Calculated properties

We ran r²SCAN on a (111)-oriented surface of tetragonal AlMnSi (P4/nmm) (remark: on (111), N next to Al and Si, H to Mn) and found that its EFS(NH₃ dissociation, adjacent fragments, r²SCAN) is -1.02 eV.
We ran r²SCAN on a (101̄2)-oriented surface of trigonal Eu₂HfN₃ (P3̄m1) (remark: on (10−12), N next to Eu, H to N) and found that its EFS(NH₃ dissociation, adjacent fragments, r²SCAN) is -1.38 eV.
When a (001)-oriented surface of tetragonal SiSn₃ (I4̄2d) is calculated with r²SCAN (remark: on (001), N next to Si, H to Sn), the EFS(NH₃ dissociation, adjacent fragments, r²SCAN) is -1.38 eV.
We ran r²SCAN on the (010) surface of Nd4SnBiON (Pmn21) (remark: on (010), N next to Nd, H to N) and found that its EFS(NH₃ dissociation, adjacent fragments, r²SCAN) is -1.58 eV.
When a (0001)-oriented surface of hexagonal Mg₂Si₂TeY₂ (P6₃/mmc) is calculated with r²SCAN (remark: on (0001), N next to Mg, H to Si), the EFS(NH₃ dissociation, adjacent fragments, r²SCAN) is 0.21 eV.
When a (100)-oriented surface of cubic LuNi₄Sn (F4̄3m) is calculated with r²SCAN (remark: on (100), nearest to Ni), the EFS(NH₃ dissociation, adjacent fragments, r²SCAN) is -1.59 eV.
When a (113)-oriented surface of monoclinic C₃CaHf₈N₇Y (P2/m) is calculated with r²SCAN (remark: on (113), N next to Ca and Y, H to N), the EFS(NH₃ dissociation, adjacent fragments, r²SCAN) is -1.00 eV.
When the (01-12) surface of LiWO3 (R3c) is calculated with r²SCAN (remark: on the O side of (01−12), nearest to W), the EFS(NH₃ dissociation, adjacent fragments, r²SCAN) is -2.04 eV.
When the (112) surface of LaMn2AsN (Cmcm) is calculated with r²SCAN (remark: on (112), nearest to Mn), the EFS(NH₃ dissociation, adjacent fragments, r²SCAN) is -1.47 eV.
When a (0001)-oriented surface of hexagonal As₃Ba₃Ca₂ (P6₃/mcm) is calculated with r²SCAN (remark: on (0001), N next to Ba and Ca, H to As and Ba), the EFS(NH₃ dissociation, adjacent fragments, r²SCAN) is -0.83 eV.
When a (101)-oriented surface of monoclinic CoPrSn₂ (P2₁/m) is calculated with r²SCAN (remark: on (101), N next to Pr, H to Co and Pr), the EFS(NH₃ dissociation, adjacent fragments, r²SCAN) is -1.16 eV.
We ran r²SCAN on the (0001) surface of Sc3Co11B4 (P6/mmm) (remark: on the Co side of (0001), next to Co) and found that its EFS(NH₃ dissociation, adjacent fragments, r²SCAN) is -1.28 eV.
We ran r²SCAN on the (111) surface of CrB-type NbB (Cmcm) (remark: on (111), nearest to B and Nb) and found that its EFS(NH₃ dissociation, adjacent fragments, r²SCAN) is -1.78 eV.
We ran r²SCAN on a (101)-oriented surface of monoclinic C₃HfNTi₃ (Pm) (remark: on the HfTi3C2N2 side of (101), N next to Hf, H to C) and found that its EFS(NH₃ dissociation, adjacent fragments, r²SCAN) is -0.82 eV.
We ran r²SCAN on a (0001)-oriented surface of rhombohedral Ge₁₃Li₃Mg₂₂Ti (R3) (remark: on the Mg12Ti side of (0001), N next to Ti, H to Ge) and found that its EFS(NH₃ dissociation, adjacent fragments, r²SCAN) is -1.25 eV.
When a (001)-oriented surface of tetragonal La₁₁S₄Se₁₂ (P4̄) is calculated with r²SCAN (remark: on (001), N next to La, H to S), the EFS(NH₃ dissociation, adjacent fragments, r²SCAN) is 0.24 eV.
When a (110)-oriented surface of cubic Co₂InZr (Fm3̄m) is calculated with r²SCAN (remark: on (110), nearest to Co), the EFS(NH₃ dissociation, adjacent fragments, r²SCAN) is -1.94 eV.
When the (0001) surface of D019 WCo3 (P63/mmc) is calculated with r²SCAN (remark: on (0001), next to Co and W), the EFS(NH₃ dissociation, adjacent fragments, r²SCAN) is -1.54 eV.
When the (001) surface of Sc4Ge2C (I4/mmm) is calculated with r²SCAN (remark: on (001), N next to Sc, H to Ge), the EFS(NH₃ dissociation, adjacent fragments, r²SCAN) is -0.32 eV.
When a (110)-oriented surface of tetragonal Al₄As₂SiTe (I4̄) is calculated with r²SCAN (remark: on (110), N next to Al, H to Si), the EFS(NH₃ dissociation, adjacent fragments, r²SCAN) is -1.66 eV.
When a (101̄)-oriented surface of monoclinic CNd₅Se₄ (C2/m) is calculated with r²SCAN (remark: on (10−1), N next to Nd, H to C), the EFS(NH₃ dissociation, adjacent fragments, r²SCAN) is -1.84 eV.
We ran r²SCAN on a (100)-oriented surface of cubic La₃N₄Th (Pm3̄m) (remark: on the LaThN2 side of (100), N next to La and Th, H to N) and found that its EFS(NH₃ dissociation, adjacent fragments, r²SCAN) is -1.10 eV.
When a (110)-oriented surface of cubic Co₂MnSn (Fm3̄m) is calculated with r²SCAN (remark: on (110), next to Co and Mn), the EFS(NH₃ dissociation, adjacent fragments, r²SCAN) is -1.07 eV.
When a (201̄)-oriented surface of monoclinic N₄Pr₂TaTb (C2/c) is calculated with r²SCAN (remark: on (20−1), N next to Pr, H to N), the EFS(NH₃ dissociation, adjacent fragments, r²SCAN) is -1.22 eV.